Simulation summary

With DFT-HSE06, we obtain for AlSbO4 [I41md] a computed band gap of 3.46 eV.
Calculations on PbLuCuSe$_3$ [Cmcm, no. 63] with DFT-HSE06 yield a computed band gap of 1.89 eV.
Calculations on ZnGa$_2$TiN$_4$ [Pmn2$_1$, no. 31] with DFT-r2SCAN yield a computed band gap of 3.14 eV.
Calculations on K$_3$SbS$_4$ [I$\bar{4}$3m, no. 217] with DD-RSH-CAM with spin-orbit coupling yield a computed band gap of 4.56 eV.